Bi₆Se₄S₂Te₃ (space group Cm, #8) was studied in PBEsol0 (remark: doubtful: it includes the strain energy of another functional's geometry), where its mixing energy relative to Bi₂Se₂Te and Bi₂S₂Te in the R3̄m structure equals 0.683 meV per atom.
Bi₆SeS₅Te₃ (space group Cm, #8) was studied in PBEsol0 (remark: doubtful: it includes the strain energy of another functional's geometry), where its mixing energy relative to Bi₂Se₂Te and Bi₂S₂Te in the R3̄m structure equals 0.334 meV per atom.